Simulation summary

formula & space group & method & remark & density of states N(E) averaged over approximately E$_F$ ± 0.2 eV [states/eV per atom] \\
\hline
HgGa$_2$As$_2$ & Cmmm & MS2 & doubtful & 0.379 \\